| Crystal | Symmetry | Case | Functional | Remark | Ionization energy [eV] | experimental value |
|---|---|---|---|---|---|---|
| ordered HfSe1.5S1.5 | #6 | freestanding sheet, 2-layer slab | PBE+D3(BJ) | doubtful | 5.6 | - |
| ordered InSe0.75S0.25 | #12 | freestanding sheet, 2-layer slab | PBE+D3(BJ) | - | 5.8 | - |
| altaite (PbTe) | - | (0 0 1) surface plane, 9.8 Å slab | GGA-PBE | - | 4.6 | PbTe (Fm-3m): ionisation energy = 4.9 eV (photoemission threshold) |
| Ag2LiCl2Br (11-20) | #156 | 5.8 Å slab | HSE | - | 7.2 | - |
| ordered AlP0.5As0.5 (11-20) | #160 | 9.9 Å slab | GGA-PBE | - | 5.5 | - |
| GaSe | - | sheet | LDA | - | 5.8 | - |
| As2Se3 | - | freestanding sheet | HSE | - | 6.0 | - |
| ordered In0.5Al0.5P0.5Sb0.5 (11-20) | #160 | 6.4 Å slab | PBEsol+D3(BJ) | - | 5.0 | - |